Simulation summary

According to hybrid DFT (HSE06), monoclinic C14H18MgO (C2/c) has a calculated E_g^dir of 5.08 eV and a calculated SOC-corrected band gap of 5.01 eV.
At the r²SCAN+rVV10 level, NpI2F (R3m) shows an E_form of -2.39 eV per atom.